Simulation summary

| Formula | Symmetry | System | Method | Remark | Result |
|---|---|---|---|---|---|
| β-MoSi2 | P6222 | interstitial Mn | r2SCAN with HSE06 band edges | a lower state may be missing; a further charge may be stable; this method missed its lab check | highest stable charge state 0.00 e |
| Ta diffusion along the Σ5 (210)[001] symmetric tilt grain boundary in fcc Cu | - | - | r²SCAN | this method missed its lab check | ΔE for moving the solute from its most stable bulk Cu site to the segregation site (negative = downhill) -0.55 eV |
| amorphous In-Ga-Zn-O (In:Ga:Zn = 10:1:1) | - | O atom (bonded to 4 In; 3.79 Å from the defect) at an O vacancy (charge 0; the missing O was bonded to 3 In and 1 Ga; nearest metals Ga at 1.7 Å, In at 1.9 Å, In at 2.4 Å, In at 2.9 Å and In at 3.5 Å) | HSE06 on r2SCAN geometries | such values missed their lab check; a learned potential made the glass | ¹⁷O C_Q 3.39 MHz |
| dissociation of adsorbed SiH4 into adsorbed SiH3 and H on N(CH3)2-precovered Mo(110) (2.7 N(CH3)2 per nm²) | - | simulation cell of 1.12 nm² in the surface plane | rev-vdW-DF2 | this method missed its lab check on clean surfaces' barriers; an adsorbed state may be short-lived; it may split as it lands | activation energy from the adsorbed reactant 0.02 eV |
| bare Co(0001) | - | ordered monolayer of the amine C10H6F17N (R-NH2 → RNH2*, R = 1H,1H,2H,2H-perfluorodecyl), 3.81 molecules per nm², 2 per cell | optB88-vdW on rev-vdW-DF2 geometries | not checked against measurements; uncertain by about 0.2 μB | adsorbate-induced shift in the spin moment of the FM slab -0.4 μB per molecule |
| HfO2/SiO2 on Si0.75Ge0.25(001) strained to Si | - | O atom (bonded to 2 Si at 1.66 Å with an angle of 157°; 1.4 Å from the defect's centre; 0.3 Å into the Si0.75Ge0.25 from the Si0.75Ge0.25/SiO2 interface at the channel's upper face) at a Si vacancy (charge -2; 1.7 Å into the Si0.75Ge0.25 from the Si0.75Ge0.25/SiO2 interface at the channel's upper face) in a stack | HSE | one small model of the interface; the alloy is an ordered stand-in; atoms move off their sites | oxygen partial atomic charge (IAO scheme, ground state) -0.89 e |
| chlorinated monoclinic HfO2(-111), with 2.3 terminal Cl and 6.9 bridging Cl per nm² | - | one impact of a neutral 15 eV Ar atom, incident along the normal, aimed at a point 0.1 Å from the middle of the widest gap between the top atoms, on a line that passes 0.14 Å from O 0.6 Å below the top and 1.89 Å from Hf 0.1 Å below the top, slab at 0 K, depths below the host's highest atom, negative above it | r2SCAN molecular dynamics | one trajectory, not a mean | depth of the projectile at t = 53.7 fs -1.08 Å; depth of the projectile at t = 58.9 fs -0.94 Å; depth of the projectile at t = 132.3 fs -1.61 Å; depth of the projectile at t = 195.3 fs -2.87 Å; depth of the projectile at t = 219.3 fs -3.48 Å; depth of the projectile at t = 267.3 fs -4.82 Å |
| hydroxylated β-Ga2O3(010), with 5.8 terminal OH and 5.8 bridging OH per nm² | - | reaction O-ZnMe* + H2O → O-Zn(OH)* + CH4 (co-reactant's ligand exchange; following O-H* + ZnMe2 → O-ZnMe* + CH4; the grafted Zn is bonded to one O and two OH of the surface), 1.37 nm² cell | r2SCAN+rVV10 | not checked against measurements | binding energy before reaction (negative if bound) -0.92 eV; reaction energy after desorption of the gaseous product, relative to the separated reactants -0.02 eV; energy change from the separated reactants to the separated products, at the energetically preferred site found -1.17 eV; product-complex energy relative to the separated reactants (products adsorbed, not yet desorbed) -0.34 eV; desorption energy of the gaseous product 0.33 eV |
| monoclinic ZrO2 | P21/c, no. 14 | complex of substitutional N on the O site and substitutional Al on the Zr site (NO–AlZr), charge +1, spin 1/2, on the O site with 3 Zr at a mean 2.09 Å, about C1 symmetry, nucleus: O with 1 N at 1.39 Å and 3 Zr at 2.16 to 2.37 Å, 1.39 Å from the atom with the most spin | HSE | this charge is never the stable one | ¹⁷O principal hyperfine coupling constant (smallest in magnitude) 9.41 MHz; ¹⁷O principal hyperfine coupling constant (middle by magnitude) 13.7 MHz; ¹⁷O A-tensor eigenvalue of largest magnitude -62.9 MHz; core-polarization contribution to the ¹⁷O isotropic hyperfine coupling constant 18.5 MHz |
| Ta2N | P-31m, no. 162 | C interstitial (C_i), C pushes one N aside and takes its lattice position, CH4/H2 atmosphere at 1 bar of each gas, barring compound formation | r2SCAN+rVV10 on rescaled r2SCAN geometries | not checked against measurements; the lowest interstitial has a host atom off its site, which may take a high barrier to reach; in the undisturbed crystal it would dissolve less, bind to vacancies more strongly and perhaps move faster; beyond the dilute limit, so only a formal value | common logarithm of the equilibrium C-to-host atom ratio in solid solution at 100 °C -1.1; common logarithm of the equilibrium C-to-host atom ratio in solid solution at 400 °C 1.7; common logarithm of the equilibrium C-to-host atom ratio in solid solution at 800 °C 3.3 |
| the transition state of the gas-phase ligand exchange ReF6 + BH3 → ReHF5 + BH2F | - | doublet path, step 2 of 2 | ωB97X-D3(BJ) | - | magnitude of the imaginary vibrational frequency 138 cm⁻¹; net charge of the first reactant fragment from Hirshfeld population analysis -0.10 e; α minus β electron population on the first reactant's atoms 1.01 |
| reaction Cu(hfac)2* → Cu(hfac)* + hfac* on Al-terminated θ-CuAl2(001) precovered with 21.9 Cu per nm² | - | 1.83 nm² cell, hfac: hexafluoroacetylacetonate | optB88-vdW//rev-vdW-DF2 | the same calculation in rev-vdW-DF2 missed its lab check on clean surfaces' barriers; the surface itself rearranges; counts from the reactant's rearranged layer; the layer is metastable; only an estimate, as no saddle converged | saddle-point energy with respect to the gaseous reactant -2.96 eV |